Calculated properties

compound; space group; case; theory; mean outward shift of the defect site's first shell of neighbours [Å]; largest shift of a host atom [Å]
orthorhombic Zr2CoSi; Pmc21, no. 26; neutral V_Zr defect (next to 4 Co and 3 Si), supercell of 32 atoms; r2SCAN; 0.013; 0.104
tetragonal AgVF6; P42/mcm, no. 132; neutral vanadium-on-Ag antisite defect, supercell of 32 atoms; r2SCAN; -0.486; 0.486
rhombohedral Ni3CuS8; R-3, no. 148; neutral V_S defect (next to 3 Ni and 1 S), supercell of 24 atoms; PBEsol; 0.100; 0.141
tetragonal NbPd14Zn; P4/mmm, no. 123; neutral V_Pd defect (site 4 of 5), supercell of 32 atoms; r2SCAN; -0.060; 0.087
In3AlAsSb3; C2; neutral Al-on-As antisite, 48-atom cell; r2SCAN; -0.011; 0.064
hexagonal HfRhSn; P-62c, no. 190; neutral V_Rh defect (9-fold site), supercell of 36 atoms; r2SCAN; -0.038; 0.123
trigonal FrRb2Br3; P-3m1, no. 164; neutral V_Fr defect, supercell of 24 atoms; r2SCAN; 0.149; 0.149
BaSr15; P4/mmm; neutral Sr vacancy (site 5 of 7), 32-atom cell; r2SCAN; -0.034; 0.077